Computed values

| formula | space group | theory | result |
|---|---|---|---|
| Ni₂SnAs | P-6m2 | r2SCAN | density 8.34 g/cm³; energy above competing phases 44 meV/atom; cohesive energy 4.10 eV/atom; states at Fermi level 0.59 per eV per atom |
| Rh₃Ir₅Sb₈Se₆S₂ | P1 | r2SCAN | bulk modulus 135 GPa |